Simulation summary

SnCd2GeO6 in R3, substitutional Sb on the Ge site, on 1 of 4 sublattice sites
functional: PBE+D3(BJ)
remark: doubtful: it includes the strain energy of another functional's geometry
ΔE_sub: 1.1 eV

ZnTlGaO4 in R3m, Fe substituting for Zn, 1 in 4
functional: DFT-PBEsol
remark: doubtful
ΔE_sub: 0.8 eV

Cd2SeTe in P3m1, substitutional As on the Te site, on 1 of 9 sublattice sites
functional: DFT-PBE
remark: doubtful: it includes the strain energy of another functional's geometry
ΔE_sub: 1.6 eV

gallium mononitride, substitutional S on the N site, on 1 of 18 sublattice sites
functional: DFT-PBE
remark: doubtful: it includes the strain energy of another functional's geometry
ΔE_sub: 1.6 eV

NbTi2CAs2 in P3m1, substitutional Zr on the Ti site (6-fold site), on 1 of 8 sublattice sites
functional: DFT-PBEsol
ΔE_sub: -0.1 eV

Fe4TaCa in F-43m, substitutional Hf on the Ta site, on 1 of 4 sublattice sites
functional: DFT-PBEsol
ΔE_sub: -0.7 eV

sodium lanthanum oxide in R-3m, substitutional Hg on the Na site, on 1 of 7 sublattice sites
functional: PET-OMat-S+D3(BJ) (machine-learned potential)
ΔE_sub: 3.0 eV

Ru2YSi2 in I4/mmm, substitutional Ce on the Y site, on 1 of 5 sublattice sites
functional: r2SCAN+SOC
remark: doubtful: it includes the strain energy of another functional's geometry
ΔE_sub: 0.2 eV

1T-titanium(IV) selenide, substitutional As on the Se site, on 1 of 18 sublattice sites
functional: r2SCAN+D3(BJ)
ΔE_sub: 1.7 eV

Ge7Si3 in Cm, Sb substituting for Ge (site 1 of 7), 1 in 21
functional: DFT (LDA)
ΔE_sub: 1.0 eV

Al9WTi2 in P4/mmm, substitutional Ge on the Al site (site 3 of 4), on 1 of 18 sublattice sites
functional: PET-MAD-S 1.6 (machine-learned potential)
ΔE_sub: 0.4 eV

CuPt-ordered AlGaAs2 in R3m, substitutional Cd on the Ga site, on 1 of 7 sublattice sites
functional: DFT (LDA)
remark: doubtful: it includes the strain energy of another functional's geometry
ΔE_sub: 1.3 eV

Sn2GeSe6 in P-3m1, Nb substituting for Sn, 1 in 8
functional: r2SCAN+D3(BJ)
ΔE_sub: -1.0 eV

Pd6GeSi2 in P31m, substitutional Li on the Pd site (11-fold site), on 1 of 18 sublattice sites
functional: DFT-PBEsol
ΔE_sub: -0.2 eV

Sn2NaAs2 in R-3m, substitutional Pb on the As site, on 1 of 14 sublattice sites
functional: DFT (LDA)
remark: doubtful: it includes the strain energy of another functional's geometry
ΔE_sub: 1.0 eV

Li2TaNbO6 in R3, Sn substituting for Nb, 1 in 4
functional: DFT-PBE
remark: doubtful: it includes the strain energy of another functional's geometry
ΔE_sub: 7.2 eV